When CoNi$_2$Cu$_2$ [R$\bar{3}$m] is calculated with DFT-PBEsol, the average volume per atom is 11 Å³/atom.

We ran DFT-r2SCAN on Ni$_9$Ge [P4/mmm] and found that its E$_f$ is 0.0 eV/atom.